{"compound": "NiSi2", "space_group": "Fm-3m", "system": "+2% uniaxial strain along [111]", "method": "PET-OMAD-S (machine-learned potential)", "remark": "without LO-TO splitting", "ω_max(Γ) [1/cm]": 320}
{"compound": "In2ScYN4", "space_group": "No. 8", "method": "PBE", "formation energy [eV/atom]": -0.73}